DFT results

Within HSE06 on r²SCAN geometries, an In atom (bonded to 6 O; 2.69 Å from the defect) at an O vacancy (charge +2; the missing O was bonded to 1 In and 2 Ga; nearest metals Ga at 1.9 Å, Ga at 2.2 Å, In at 2.7 Å, Ga at 3.2 Å and Zn at 3.5 Å) in amorphous InGaZnO4 with a low mass density of 5.24 g cm⁻³ (remark: such values missed their lab check, which had only other elements; a learned potential made the glass) is found to have a C_Q (e²qQ/h) of ¹¹⁵In of 332 MHz.